First-principles data

We ran PBEsol ΔSCF on r2SCAN geometries on aluminum-site palladium in alpha-Al2O3 (charge -3, atom: Al with 6 O at 1.85 to 1.97 Å, 3.3 Å from the defect) (remark: such values missed their lab check, which had only other elements) and found that its Al 2p XPS chemical shift relative to the defect-free host is -1.57 eV.
When nitrogen-site carbon next to aluminum-site germanium in AlN (charge 0, atom: Al with 3 N at 1.90 to 1.91 Å and 1 C at 1.92 Å, 1.9 Å from the defect) is calculated with PBEsol ΔSCF on r2SCAN geometries (remark: such values missed their lab check, which had only other elements), the Al 2p XPS chemical shift relative to the defect-free host is -0.58 eV.
When an Al atom (bonded to 3 O at 1.79 to 1.88 Å and 1 Al at 2.60 Å; 1.5 Å from the defect's centre; 4.3 Å into the amorphous Al2O3 from the interface) at an O vacancy (charge -2; 4.4 Å into the amorphous Al2O3 from the interface) in a stack of amorphous Al2O3 on amorphous SiO2 is calculated with PBEsol ΔSCF on HSE06 geometries (remark: atoms' shifts narrowly missed their lab check; one small model of the interface; includes a wider rearrangement of the stack; the frozen core made Al's shifts 12% off in test molecules), the Al 2p binding energy shift relative to the average inside the defect-free amorphous Al2O3 is -1.88 eV, the aluminum 2p chemical shift excluding final-state screening, referred to the average photoemission line inside the amorphous Al2O3 film without the defect is -1.29 eV and the screening contribution to the Al 2p binding-energy shift with respect to the average inside the a-Al2O3 without the defect is -0.59 eV.